DFT results

With DFT-HSE06, we obtain for Ti3Ag3Pt2 (No. 166) a density of states within about 0.2 eV of the Fermi level of 0.550 states/eV per atom.

Calculations on DyRu2BP (Cmcm) with MACE-MPA-0 (machine-learned potential) yield a shear modulus (Hill average) of 61.75 GPa, a Young's modulus (Hill average) of 166.4 GPa, a Poisson's ratio (Hill average) of 0.347, a longitudinal speed of sound in a polycrystal of 5.432 km/s, a transverse speed of sound in a polycrystal of 2.627 km/s and an elastic Debye temperature of 355.8 K.

With DFT-HSE06, we obtain for HfTi5C4 (No. 156) (remark: without LO-TO splitting) a highest zone-center phonon frequency of 680 cm-1.

With DFT-PBEsol, we obtain for Mn6SiGeC2 (No. 121) (biaxially strained by +3% in the (001) plane) (remark: doubtful) a calculated band gap of 0.0 eV.

With DFT-r2SCAN, we obtain for skutterudite LaRu4Sb12 (+1.5% [001] uniaxial strain) a density of 8.107 g/cm³, a mean distance to the nearest neighbour of 2.683 Å, a shortest distance from La to its first shell of neighbours of 3.498 Å, a longest distance from La to its first shell of neighbours of 3.561 Å and a mean transverse strain of -0.287 %.

With rev-vdW-DF2, we obtain for Ga4TeSe3 (No. 186) (+0.5% [1-100] uniaxial strain) a lattice constant a of 3.889 Å, a lattice constant c of 32.36 Å, a density of 5.058 g/cm³, a mean distance to the nearest neighbour of 2.494 Å, a shortest distance from Te to its first shell of neighbours of 2.630 Å and a longest distance from Te to its first shell of neighbours of 2.632 Å.

With DFT-PBEsol, we obtain for RbMnCl3 (No. 221) a bulk modulus of 38 GPa.

Calculations on Fe3Co2Ga3 (R3m) (at 3 GPa) with DFT-r2SCAN yield a net magnetic moment of 1.1 μB/atom.

With DFT (LDA), we obtain for MoIrCo5Al (No. 38) (biaxially strained by -1% in the (100) plane) (remark: doubtful: the average over energy may be far from the value at the Fermi level itself, and can even change the other way) a density of states within about 0.2 eV of the Fermi level of 1.232 states/eV per atom.

With DFT-PBEsol, we obtain for SrPdTl (No. 189) (remark: doubtful) a density of states within about 0.2 eV of the Fermi level of 0.425 states/eV per atom.

With WC, we obtain for AgAl3As2Se2 (P-4m2) (remark: doubtful: it includes the strain energy of another functional's geometry) a formation energy of -0.5 eV/atom.

With DFT-PBEsol, we obtain for CoPd4Al5 (No. 123) a net magnetic moment of 0.1 μB/atom.

Calculations on RuPd3Pt2Si3 (No. 38) with PET-OMat-S (machine-learned potential) yield a shear modulus (Hill average) of 50.84 GPa, a Young's modulus (Hill average) of 139.8 GPa, a Poisson's ratio (Hill average) of 0.375, a longitudinal speed of sound in a polycrystal of 4.734 km/s, a transverse speed of sound in a polycrystal of 2.120 km/s and an elastic Debye temperature of 291.3 K.

Calculations on WRu2Pt (No. 38) with DFT-r2SCAN yield a lattice constant a of 3.842 Å, a lattice constant b of 7.786 Å, a lattice constant c of 7.806 Å, a density of 16.53 g/cm³, a mean distance to the nearest neighbour of 2.634 Å and a shortest distance from W to its first shell of neighbours of 2.578 Å.

With MACE-MPA-0 (machine-learned potential), we obtain for TiRh4In3 (No. 139) (remark: doubtful: it relaxed to a cell whose proportions differ from the given one's by over 8%) a shear modulus (Hill average) of 27.07 GPa, a Young's modulus (Hill average) of 75.87 GPa, an elastic constant C11 of 223.5 GPa, an elastic constant C12 of 74.22 GPa, an elastic constant C13 of 139.4 GPa and an elastic constant C33 of 132.4 GPa.

With DFT-r2SCAN, we obtain for AgGaSeSO8 (Cm) a volume of 13 Å³/atom.